Within r2SCAN, interstitial hydrogen in amorphous InGaZnO₄ quenched at 270 K/ps (mean over O sites whose first shell is 1 In + 3 Zn) (remark: a learned potential made the glass; not checked against measurements) is found to have an energy relative to the average O site (charge +1) of -0.11 eV.